First-principles data

DFT-PBEsol predicts that a neutral Ga vacancy (V$_\text{Ga}$) (5-fold site) in Ga$_3$ZnAu$_4$Y$_2$ [P-4m2] (30-atom simulation cell, with respect to the elemental phases) has a formation energy of 1.19 eV.